Mg1 O3 Pb1 [#161] was studied in HSE06, where its calculated band-gap energy equals 2.07 eV.

Ho2Rh3Ga [R-3m] was studied in r2SCAN, where its charge-current spin polarization P$_j$ (majority spin positive) equals 0.00 %, its smallest principal plasma frequency equals 3.26 eV, its maximum directional plasma frequency ω$_p$,max equals 4.90 eV, its resistivity–MFP product equals 16.8 10⁻¹⁶ Ω m², its minimum ρλ over the transport axes equals 11.5 10⁻¹⁶ Ω m² and its ρλ along the worst axis equals 21.8 10⁻¹⁶ Ω m².

Zr8PoO8Se7 [R3] was studied in r2SCANh, where its calculated band-gap energy equals 2.61 eV.

Within r2SCAN, YPaRh2 [Fm-3m] is found to have an enthalpy of formation of -0.67 eV atom⁻¹.

Within GW (G₀W₀@r2SCAN), SrBi2O6 [P-31m] (start: r²SCAN) is found to have a calculated band-gap energy of 3.10 eV. As measured, it has an optical gap of 2.0 eV (diffuse reflectance).

B1 Rb1 S2 [#167] was studied in HSE06, where its calculated smallest direct gap equals 3.86 eV and its calculated E$_g$ (with SOC) equals 3.86 eV.

Bi2Al4O9 [Pbam] was studied in a search for surface states (r2SCAN) (remark: may differ on a face or cut of like energy), where its calculated extent of unoccupied surface states into the band gap equals 0.00 eV, its calculated extent of occupied surface states into the band gap equals 0.00 eV and its calculated part of the energy gap E$_g$ taken up by surface states equals 0.00 eV.

La3 Pd4 Sb4 [#71] was studied in r2SCAN, where its enthalpy of formation equals -1.09 eV atom⁻¹.

Within r2SCAN, CsCl-type SmRh is found to have an enthalpy of formation of -0.77 eV atom⁻¹.

Within r2SCAN, Al1 Co7 [#225] is found to have an enthalpy of formation of -0.07 eV atom⁻¹.

Ir1 Ni3 Sb8 [#10] was studied in r2SCAN, where its mean atomic volume equals 21.6 Å³ per atom.

Within r2SCAN+rVV10, ordered Mg$_{0.25}$Hg$_{0.75}$Te [#121] is found to have a bulk modulus K of 42 GPa.

Within r2SCAN, Al5 Cu1 Zr2 [#139] is found to have a bulk modulus K of 116 GPa.

The (110) surface of Cd15Be8RuO24 [P1] was studied in r2SCAN, where its surface formation energy equals 1.04 J/m^2.

Within r2SCAN+rVV10, with faces that a learned potential relaxed and DFT didn't, MgZn3S4 [P-43m] (face: (1 1 1)) is found to have a nanoparticle formation energy ΔE$_f$ at a size of 5 nm, using slab models relaxed only with a machine-learned interatomic potential of -1.014 eV atom⁻¹.

an Al8 Fe4 Gd1(101) slab [#139] was studied in r2SCAN, where its surface formation energy equals 1.84 J/m^2.

Mg2CdSe3 [Cc] was studied in r2SCAN+rVV10, where its calculated band-gap energy equals 2.45 eV.

Sc3V2Si3 [P63/mcm] was studied in r2SCAN, where its mean atomic volume equals 16.6 Å³ per atom.

Within r2SCAN, Ca3La3Ge4 [Amm2] (remark: 40% if the elements aren't told apart) is found to have a percentage area of the main crystallographic form in the equilibrium habit of 22 %.

Within RPBE, a Ge1 Pt3(101) slab [#140] is found to have an adsorption energy of atomic carbon at the GGA-RPBE level of 2.78 eV.

ferroelectric lithium metaniobate was studied in an optimally tuned hybrid (PBE-based), where its optimally tuned short-range exact-exchange fraction equals 23.4 % and its Wannier spread Ω of the orbital used for tuning equals 1.10 Å².

B16 Ge1 Pt15 [#8] was studied in r2SCAN, where its enthalpy of formation equals -0.14 eV atom⁻¹.

gadolinium dioxycarbonate (Gd$_2$O$_2$(CO$_3$)) [#63] was studied in r2SCAN, where its net magnetic moment μ equals 0.00 Bohr magnetons per atom.

The (211) surface of GeSi7 [P-43m] was studied in r2SCAN, where its surface formation energy equals 1.54 J/m^2.

Within r2SCAN, a neutral O vacancy in LaInTeO6 [P-31c] is found to have a ΔM$_{tot}$ per vacancy of 0.00 μB.

The (101) face of manganese tetraboride (MnB$_4$) [#58] was studied in r2SCAN, where its E$_{ads}$(H) from r2SCAN equals -0.67 eV, its E$_{ads}$(S) from r2SCAN equals -1.66 eV and its hydrogen adsorption energy minus sulfur adsorption energy with the r2SCAN meta-GGA functional equals 0.98 eV.

ordered Ba$_{0.25}$Sr$_{0.75}$TiO$_3$ [#160] was studied in r2SCAN+rVV10, where its mean atomic volume equals 12.1 Å³ per atom.

Within r2SCAN, Co1 Nb1 Si1 [#62] is found to have a root mean square Fermi velocity of 2.27 10⁵ m/s, a ħω_p,a of 1.28 eV, a plasma frequency along the b axis of 1.84 eV and a Drude plasma frequency for E ∥ c of 1.62 eV.

CsMoO2F3 [Imma] was studied in G0W0 with the Bethe-Salpeter equation (from r2SCAN), where its calculated optical gap E$_{opt}$ from G_0W_0 plus the Bethe-Salpeter equation equals 3.54 eV, its energy of the lowest-lying direct excitonic state at the G₀W₀+BSE level equals 3.57 eV and its calculated exciton binding energy included in the optical gap equals 3.36 eV.

sulvanite-type copper tantalum selenide was studied in r2SCAN, where its clamped-ion permittivity ε$_∞$ computed with the r2SCAN functional equals 6.56.

magnesium fluorotitanate (MgTiF$_6$) [#148] was studied in HSE06, where its calculated band-gap energy equals 7.05 eV.

Au1 Ru1 Sb6 [#12] was studied in r2SCAN+rVV10, where its enthalpy of formation equals -0.11 eV atom⁻¹.